Calculated properties

V₄C₂PS in P-6m2, No. 187, neutral sulfur on the carbon site, 32-atom cell | r2SCAN meta-GGA | mean outward shift of the defect site's first shell of neighbours 0.214 Å | largest shift of a host atom 0.290 Å
TiAlNb2C4 in P-1, neutral C vacancy (next to 1 Al, 3 Nb and 2 Ti), 32-atom cell | r2SCAN meta-GGA | mean outward shift of the defect site's first shell of neighbours 0.116 Å | largest shift of a host atom 0.154 Å
YbRu₂P₂ in I4/mmm, No. 139, neutral phosphorus on the ruthenium site, 25-atom cell | r2SCAN meta-GGA | mean outward shift of the defect site's first shell of neighbours 0.163 Å | largest shift of a host atom 0.481 Å
SnSi3C in Cm, neutral Sn vacancy (4-fold site), 30-atom cell | r2SCAN meta-GGA | mean outward shift of the defect site's first shell of neighbours -0.382 Å | largest shift of a host atom 0.651 Å
Ir₇Al in Fm-3m, No. 225, neutral iridium on the aluminum site, 32-atom cell | r2SCAN meta-GGA | mean outward shift of the defect site's first shell of neighbours -0.008 Å | largest shift of a host atom 0.008 Å
TlAlF₄ in C2/c, No. 15, neutral fluorine-site vacancy (1-fold site), 24-atom cell | r2SCAN meta-GGA | mean outward shift of the defect site's first shell of neighbours 0.208 Å | largest shift of a host atom 0.608 Å
PtPd₄Cu₃ in Pmma, No. 51, neutral copper on the platinum site, 32-atom cell | r2SCAN meta-GGA | mean outward shift of the defect site's first shell of neighbours -0.027 Å | largest shift of a host atom 0.072 Å
HfNbPtS6 in P3m1, neutral Pt-on-Nb antisite, 36-atom cell | r2SCAN+D3(BJ) | mean outward shift of the defect site's first shell of neighbours -0.051 Å | largest shift of a host atom 0.273 Å
Pd3AgCu2 in P4/mmm, neutral Pd vacancy (8-fold site), 24-atom cell | r2SCAN meta-GGA | mean outward shift of the defect site's first shell of neighbours -0.145 Å | largest shift of a host atom 0.145 Å
ordered Ba₀.₇₅Sr₀.₂₅Au in Im-3m, No. 229, neutral barium-site vacancy, 32-atom cell | r2SCAN meta-GGA | mean outward shift of the defect site's first shell of neighbours 0.163 Å | largest shift of a host atom 0.266 Å
La₅Tl₃ in C2/c, No. 15, neutral lanthanum on the thallium site (next to 8 La and 2 Tl), 32-atom cell | DFT (PBEsol) | mean outward shift of the defect site's first shell of neighbours 0.017 Å | largest shift of a host atom 0.088 Å
In₃As₂Sb in Pmm2, No. 25, neutral antimony on the indium site (site 3 of 4), 24-atom cell | r2SCAN meta-GGA | mean outward shift of the defect site's first shell of neighbours 0.104 Å | largest shift of a host atom 0.146 Å
ordered AlP₀.₂As₀.₄Sb₀.₄ in R3m, No. 160, neutral antimony on the phosphorus site, 70-atom cell | r2SCAN meta-GGA | mean outward shift of the defect site's first shell of neighbours 0.206 Å | largest shift of a host atom 0.252 Å
Ba₂CaUO₆ in P2₁/c, No. 14, neutral barium on the uranium site, 40-atom cell | DFT (PBEsol) | mean outward shift of the defect site's first shell of neighbours 0.196 Å | largest shift of a host atom 0.258 Å
Sc₃SeS₂ in Immm, No. 71, neutral scandium-site vacancy (site 2 of 2), 30-atom cell | r2SCAN meta-GGA | mean outward shift of the defect site's first shell of neighbours 0.023 Å | largest shift of a host atom 0.091 Å
Sc₅ZrP₆ in C2/m, No. 12, neutral phosphorus-site vacancy (site 2 of 2), 36-atom cell | r2SCAN meta-GGA | mean outward shift of the defect site's first shell of neighbours 0.081 Å | largest shift of a host atom 0.105 Å
TiCu₂Al in P2/m, No. 10, neutral aluminum on the copper site (next to 4 Al, 6 Cu and 2 Ti), 36-atom cell | r2SCAN meta-GGA | mean outward shift of the defect site's first shell of neighbours 0.014 Å | largest shift of a host atom 0.156 Å
TiCoNi4Al4 in P1, neutral Ti-on-Al antisite (next to 2 Co and 6 Ni), 30-atom cell | r2SCAN meta-GGA | mean outward shift of the defect site's first shell of neighbours -0.003 Å | largest shift of a host atom 0.042 Å
Ba₄BiI₅ in Immm, No. 71, neutral barium-site vacancy (7-fold site), 30-atom cell | r2SCAN meta-GGA | mean outward shift of the defect site's first shell of neighbours 0.244 Å | largest shift of a host atom 0.530 Å
HgIn₂S₄ in Fd-3m, No. 227, neutral sulfur-site vacancy, 28-atom cell | HSE06 hybrid DFT | mean outward shift of the defect site's first shell of neighbours -0.237 Å | largest shift of a host atom 1.502 Å
SrZnOTe in P6₃mc, No. 186, neutral zinc on the strontium site, 32-atom cell | r2SCAN meta-GGA | mean outward shift of the defect site's first shell of neighbours -0.403 Å | largest shift of a host atom 0.408 Å
ordered Ga₀.₂Al₀.₈P₀.₄Sb₀.₆ in Imm2, No. 44, neutral gallium on the aluminum site (next to 1 P and 3 Sb), 30-atom cell | r2SCAN meta-GGA | mean outward shift of the defect site's first shell of neighbours -0.007 Å | largest shift of a host atom 0.013 Å
Ca₂Pt₄Al₃Si in P-4m2, No. 115, neutral aluminum on the platinum site (site 1 of 3), 30-atom cell | r2SCAN meta-GGA | mean outward shift of the defect site's first shell of neighbours 0.095 Å | largest shift of a host atom 0.144 Å
ordered In₀.₂₅Ga₀.₇₅Te₀.₂₅Se₀.₇₅ in P1, No. 1, neutral gallium-site vacancy (site 1 of 6), 32-atom cell | r2SCAN+D3(BJ) | mean outward shift of the defect site's first shell of neighbours -0.213 Å | largest shift of a host atom 1.343 Å
As₂Te₅ in C2/m, No. 12, neutral arsenic on the tellurium site (2-fold site), 35-atom cell | rVV10 | mean outward shift of the defect site's first shell of neighbours -0.173 Å | largest shift of a host atom 0.554 Å
Sc₂Ge₂Te₅ in R3m, No. 160, neutral germanium-site vacancy (site 2 of 2), 36-atom cell | r2SCAN+rVV10 | mean outward shift of the defect site's first shell of neighbours 0.030 Å | largest shift of a host atom 0.388 Å
ordered W₀.₇₅Mo₀.₂₅Se₀.₅Te₁.₅ in P3m1, No. 156, neutral selenium-site vacancy (site 1 of 2), 36-atom cell | r2SCAN+rVV10 | mean outward shift of the defect site's first shell of neighbours 0.023 Å | largest shift of a host atom 0.116 Å
RbTe in P-62m, No. 189, neutral rubidium-site vacancy (site 1 of 2), 36-atom cell | r2SCAN meta-GGA | mean outward shift of the defect site's first shell of neighbours 0.122 Å | largest shift of a host atom 0.207 Å
SrAlVO5 in C2/c, neutral V-on-Sr antisite, 32-atom cell | HSE06 hybrid DFT | mean outward shift of the defect site's first shell of neighbours -0.113 Å | largest shift of a host atom 0.309 Å
Mo4Se5Te3 in Pm, neutral Se-on-Mo antisite (site 3 of 4), 24-atom cell | r2SCAN+rVV10 | mean outward shift of the defect site's first shell of neighbours 0.228 Å | largest shift of a host atom 0.661 Å
Ti₃CN₂ in P4/nmm, No. 129, neutral nitrogen-site vacancy (site 2 of 2), 48-atom cell | r2SCAN meta-GGA | mean outward shift of the defect site's first shell of neighbours 0.078 Å | largest shift of a host atom 0.086 Å
Si₆C in R3m, No. 160, neutral carbon on the silicon site (site 5 of 12), 42-atom cell | r2SCAN meta-GGA | mean outward shift of the defect site's first shell of neighbours -0.318 Å | largest shift of a host atom 0.336 Å